First-principles data

| Formula | Symmetry | Case | Theory | Remark | Result | measured |
|---|---|---|---|---|---|---|
| NiFe | Pmmn | under biaxial strain of -1% in the (001) plane | DFT-LDA | - | D(E) averaged from about 0.2 eV below to about 0.2 eV above EF 0.957 states/eV per atom; average Fermi velocity 2.657 10⁵ m/s; spin polarisation in the vicinity of the Fermi level -34.08 %; largest on-site spin moment 2.456 Bohr magnetons | unstrained Fe0.5Ni0.5 (alloy, Fm-3m): ordered moment = 2.6 μB (for Fe, neutron diffraction and magnetometry) |
| Ru₃Ir | P3̄m1 | under biaxial strain of -1% in the (112̄0) plane | r²SCAN | - | unit-cell edge length a 2.699 angstrom; cell length c 17.05 angstrom; density ρ 15.17 g cm⁻³; average nearest-neighbor distance ⟨dNN⟩ 2.619 angstrom; min. Ir–1NN distance 2.651 angstrom; longest center-to-vertex distance in the Ir coordination polyhedron 2.738 angstrom | - |
| hexagonal-diamond Ge | P63/mmc | - | PBE0 | doubtful: the step to a band edge, which was taken from another method's bands, may not hold here | calculated band gap 0.0 eV | - |
| Ga4P2AsSb | R3m | on the lattice of In4P2AsSb | GFN1-xTB (tight binding) | - | wavenumber of the lowest-lying optical phonon at the Brillouin zone centre (negative if imaginary) 38.07 cm^-1 | - |